Q: What does r²SCAN give for Sn2P2S6 (space group Pc)?
A: The hole polaron coupling constant α is 2.9 and the Frohlich parameter (electron) is 2.4.

Task: estimate the r²SCAN result for TaYO4 (space group P21/c).
Answer: hole polaron coupling constant α 4.5 and Frohlich parameter (electron) 3.6